Calculated properties

## La2Zr3Zn2, (11-20)-oriented film, thickness ≈ 8 Å, indices referred to the ordered cell, Lu substituted for the outermost La
r²SCAN results
work function: 3.58 eV

## TcP3 (010) surface (space group Pnma), t_film = 4.6 Å
vdW-DF3-opt1 results
work function: 4.54 eV

## Ag3Cu2 (101) surface (space group P4/nmm), t_film = 8.4 Å
HSE12 results
remark: doubtful
work function: 4.11 eV

## ZrTaSi, (001)-oriented film, thickness ≈ 7 Å, indices referred to the ordered cell, Ti substituted for the outermost Zr
PBEsol results
work function: 3.92 eV

## NbMo3S8, neutral molybdenum vacancy (site 3 of 3) in a sheet, 36-atom supercell
r2SCAN+rVV10 results
work function: 6.05 eV

## NiGe4 (101) surface (space group P4/nbm), t_film = 3.8 Å
N12 results
work function: 4.38 eV

## LaPd2Sn2 (space group C2/m), (100) surface, 8.4 Å film
HSE06 results
work function: 4.09 eV

## Hf2CrN3 (001) surface (space group Immm), t_film = 13.8 Å
HSE06 results
work function: 3.73 eV

## ordered YGa0.2Al0.8 (101) surface (space group P4/mmm), t_film = 10.5 Å
HISS results
work function: 3.41 eV

## BaIrRhB2 (100) surface (space group I-4m2), t_film = 5.8 Å
HSE06 results
work function: 3.85 eV

## WReSSe3 (space group Pmn2_1), two-dimensional (2D) nanosheet, layer count 2
r2SCAN+D3(BJ) results
remark: doubtful: the cells may differ in a second way, such as a distortion that only some of them made, so their differences needn't come from the stated change
work function: 4.36 eV

## MgCoAs (010) surface (space group Pnma), t_film = 7.9 Å
r²SCAN results
work function: 4.27 eV

## marcasite-type NiSe2 (space group Pnnm), (001) surface, 9.1 Å film
HSE06 results
work function: 4.83 eV

## Hf3N (10-10) surface (space group R-3c), t_film = 8.0 Å
PBEsol results
work function: 3.27 eV

## Ti2InN MAX phase (10-10) surface, t_film = 5.3 Å
r²SCAN results
work function: 4.04 eV

## HfSeTe (space group Cm), two-dimensional (2D) nanosheet, 1 monolayer
rVV10 results
work function: 4.91 eV

## Tc2P3, (100)-oriented film, ca. 10 Å thick, outermost phosphorus exchanged for antimony
optB86b-vdW results
work function: 4.66 eV

## Pd2AsTe, (11-20)-oriented film, ca. 8 Å thick, outermost tellurium exchanged for selenium
optB88-vdW results
work function: 5.13 eV

## NiV2Se4 (space group C2/m), (010) surface, 5.0 Å film
r2SCAN+rVV10 results
work function: 5.20 eV

## In3B2PAs4 (100) surface (space group Imm2), t_film = 5.7 Å
mBEEF results
remark: doubtful
work function: 4.87 eV

## WSi2C3 (100) surface (space group Imm2), t_film = 4.6 Å
PBEsol results
work function: 4.77 eV

## RuCu2Al6 (10-10) surface (space group P-3m1), t_film = 10.5 Å
r²SCAN results
work function: 4.46 eV

## Co4Ni3 (100) surface (space group Immm), t_film = 3.6 Å
PBEsol results
work function: 4.52 eV

## LaCoGe3 (100) surface (space group I4mm), t_film = 6.5 Å
r²SCAN results
work function: 3.99 eV

## Zr4CoGa (space group P4/mcc), (110) surface, 9.2 Å film
PBEsol results
work function: 3.29 eV

## Fe9Ge (010) surface (space group C2/m), t_film = 6.0 Å
HSE06 results
work function: 4.48 eV

## MnCuGa (11-20) surface (space group P-6m2), t_film = 8.1 Å
r²SCAN results
work function: 4.65 eV

## Sc5S2 (001) surface (space group C2/c), t_film = 6.2 Å
HSE12s results
work function: 3.31 eV

## Mg3Y3CuZn2 (10-10) surface (space group P-62m), t_film = 19.2 Å
r²SCAN results
work function: 3.10 eV

## ordered W0.5Mo0.5Pt2, (110)-oriented film, ca. 8 Å thick, outermost molybdenum exchanged for vanadium
HSE12s results
work function: 4.97 eV

## NiPt (001) surface (space group I4_1/amd), t_film = 9.5 Å
PBEsol results
work function: 5.48 eV

## HfAgGe2 (101) surface (space group P4/nmm), t_film = 7.1 Å
PBEsol results
work function: 4.84 eV